First-principles data

Formula  System  Method  Remark  Result
decomposition of surface-bound RhCl3 to surface-bound RhCl2 and Cl on Rh(111) with 7.9 coadsorbed NH per nm²  supercell area of 1.01 nm²  harmonic transition-state theory on rev-vdW-DF2  this method missed its lab check on clean surfaces' barriers; the layer rearranges into a higher form than its reference, and a lower one may exist; may be too fast, as any rise to the separated fragments isn't counted  log10 of the forward rate constant in s⁻¹ (200 °C) 9.5; log10 of the forward rate constant in s⁻¹ (300 °C) 10.1; log10 of the forward rate constant in s⁻¹ (400 °C) 10.5; log10 of the reaction probability per collision from the gas (300 °C, if the layer doesn't block it) 0.0
the reaction Si3H8* → SiH3SiH2SiH2* + H* on Ni-terminated δ-Ni2Si(100) (axes b < a < c) precovered with 2.9 CH2CHCH2 per nm²  1.05 nm² cell  harmonic transition-state theory on rev-vdW-DF2  this method missed its lab check on clean surfaces' barriers; the layer rearranges into a higher form than its reference, and a lower one may exist; an adsorbate has partly split; it may split as it lands  log10 of the forward rate constant in s⁻¹ (200 °C) 9.8; log10 of the forward rate constant in s⁻¹ (300 °C) 10.4; log10 of the forward rate constant in s⁻¹ (400 °C) 10.8
reaction Ni(CH3N(CH2)CH2CH(CH3)O)(dmap)* → Ni(dmap)* + CH3N(CH2)CH2CH(CH3)O* on Ni(111)  dmap: 1-dimethylamino-2-propoxide  harmonic transition-state theory on RPBE//rev-vdW-DF2  the barrier may be too low, as DFT didn't follow the whole path  log10 of the forward rate constant in s⁻¹ (200 °C) 6.0; log10 of the forward rate constant in s⁻¹ (300 °C) 7.2; log10 of the forward rate constant in s⁻¹ (400 °C) 8.1; log10 of the backward rate constant in s⁻¹ (300 °C, per site at unit coverages) 2.9
Si2Cl6* → SiCl2SiCl3* + Cl* on the Si-terminated TaSi2(10-12) surface with 6.5 CH3O/nm² preadsorbed  supercell area of 1.53 nm²  harmonic transition-state theory on optB88-vdW//rev-vdW-DF2  the same calculation in rev-vdW-DF2 missed its lab check on clean surfaces' barriers; the surface itself rearranges; the barrier may be too low, as DFT didn't follow the whole path; may be too fast, as any rise to the separated fragments isn't counted  log10 of the forward rate constant in s⁻¹ (200 °C) 1.2; log10 of the forward rate constant in s⁻¹ (300 °C) 3.3; log10 of the forward rate constant in s⁻¹ (400 °C) 4.8; log10 of the reaction probability per collision from the gas (300 °C, if the layer doesn't block it) -9.0